{"formula": "Zr3NiIr2Ga3", "sg": "P-62m", "xc": "r2SCAN meta-GGA", "bulk elastic modulus [GPa]": 169}
{"formula": "Zr3IrN", "sg": "Cmcm", "xc": "r2SCAN meta-GGA", "remark": "metallic, and in good metals electrons carry most of the heat", "Wiedemann–Franz electronic thermal conductivity at 300 K [W/(m·K)]": 16, "ratio of bulk modulus to shear modulus": 2.22, "speed of longitudinal sound waves [km s⁻¹]": 5.59, "transverse sound velocity [km s⁻¹]": 2.96, "vm [km s⁻¹]": 3.31, "Debye characteristic temperature [K]": 384, "κ_min [W/(m·K)]": 0.97}
{"formula": "Ca6Al2N", "sg": "I4/mmm", "xc": "r2SCAN meta-GGA", "mean Ca Bader volume [Å^3]": 17.1, "mean Al Bader volume [Å^3]": 57.9, "mean N Bader volume [Å^3]": 19.1}
{"formula": "BaAlIrO6", "sg": "P312", "xc": "r2SCAN meta-GGA", "magnetization M [μB per atom]": 0.00}
{"formula": "CaAgFeF6", "sg": "P42nm", "xc": "r2SCAN+U", "E(VB) − E(VB−1) in the spin channel of the valence-band maximum [eV]": 0.00}
{"formula": "SrMgAu10", "sg": "Pmmm", "xc": "r2SCAN meta-GGA", "per-atom electron population of the occupied Au(5d) states": 9.8, "gold 5d band centre (filled states only, Fermi level at zero) [eV]": -4.57}
{"formula": "Mg9In4", "sg": "I4/m", "xc": "r2SCAN meta-GGA", "width of the energy range where the principal components of Re ε differ in sign [eV]": 0.00, "average interband ε₂ between 800 and 2500 nm": 70}
{"formula": "Y5CSe4", "sg": "I4/m", "xc": "r2SCAN meta-GGA", "reflectance trough wavelength [nm]": 580, "dip reflectivity R_dip [%]": 11}